Computed values

crystal	system	method	remark	result
N on Si's site near the interface of HfO2/SiO2 on Si0.75Ge0.25(001) strained to Si	2.7 Å from interface 1 into the Si₀.₇₅Ge₀.₂₅, whose upper (001) face abuts SiO₂	HSE06 hybrid DFT	one site in one model; one charge is only metastable; this method missed its lab check	trap energy ET − EV for the +1/0 transition, with respect to the Si₀.₇₅Ge₀.₂₅ valence band -0.30 eV
a Ge dangling bond (backed by three Si) near the interface of SiO2 on relaxed Si0.75Ge0.25(001)	0.6 Å into the Si0.75Ge0.25 from interface 2	TASK	one site in one model; the same calculation in HSE06 failed its lab check on Si and SiC	trap energy ET − EV for the 0/-1 transition, with respect to the Si₀.₇₅Ge₀.₂₅ valence band 0.53 eV